DFT results

Task: estimate the r2SCAN+rVV10 shifted to the HSE06 gap result for C2H8INS (P2_1/c, No. 14).
Answer: refractive index at 589 nm (at 16° from c) 1.77, refractive index at 589 nm (at 29° from a) 1.84 and refractive index at 589 nm (along b) 1.84